| Crystal | Space group | Method | Adiabatic-to-isothermal elastic relaxation strength at room temperature with the HSE06 hybrid functional [parts per thousand] |
|---|---|---|---|
| Ga2TeS2 | I41md | derived from first-order quasi-harmonic phonons in HSE06 (with r2SCAN's k-mesh correction) | 4.24 |
| Mg2C3 | Pnnm | derived from first-order quasi-harmonic phonons in HSE06 (with r2SCAN's k-mesh correction) | 7.30 |
| α-W2La2O9 | - | derived from first-order quasi-harmonic phonons in HSE06 (with r2SCAN's k-mesh correction) | 4.61 |
| Ca2LaTaO6 | Pc | derived from first-order quasi-harmonic phonons in HSE06 (with r2SCAN's k-mesh correction) | 11.67 |
| CuInSnSe4 | I-4 | derived from first-order quasi-harmonic phonons in HSE06 (with r2SCAN's k-mesh correction) | 7.15 |
| Al2GeTe | I-42d | derived from first-order quasi-harmonic phonons in HSE06 (with r2SCAN's k-mesh correction) | 3.70 |